With a mean-field microkinetic model on RPBE//rev-vdW-DF2 (worse than guessing on published processes), we obtain for thermal ALD of Mo on Mo(321) using Mo(N(CH₃)₂)4 and CH₃OH (doses: 10 Pa for 2 s then 100 Pa for 10 s, with 5 s purges) (remark: this model missed its lab check; every site acts as a step edge in the model; the model has no sink for the precursor's carbon, so any that stays limits growth; saturation is unsure, as dense layers rebuild the surface; no growth of Mo, with solid Mo2C favoured; that may be false, as this functional puts deposition too far uphill) a net growth per cycle (GPC) of Mo at 100 °C of 0.00 atoms/nm², a net growth per cycle (GPC) of Mo at 200 °C of 0.00 atoms/nm² and a net growth per cycle (GPC) of Mo at 400 °C of 0.00 atoms/nm².

Calculations on the three-pulse thermal ALD process for Mo₃Si with MoCl₄ first, SiH₄ second and H₂ third on Si-terminated Mo₃Si(110) (doses: 10 Pa for 2 s then 100 Pa for 10 s then 100 Pa for 10 s, with 5 s purges) with a mean-field microkinetic model on rev-vdW-DF2 (worse than guessing on published processes) (remark: this model missed its lab check; some by-products' volatility is assumed; self-limited growth, off the film's composition) yield a net growth per cycle (GPC) of Mo at 100 °C of 4.3 atoms/nm² and a net growth per cycle (GPC) of Si at 100 °C of 8.5 atoms/nm².